Simulation summary

Calculations on the (101) surface of VMoRu (P4/nmm) (11.5 Å film) with r2SCAN+SOC yield a work function φ of 4.0 eV.
With SG4, we obtain for the (10-10) surface of Y3PtGa3Sn2 (P-62m) (18.8 Å film) a work function φ of 3.2 eV.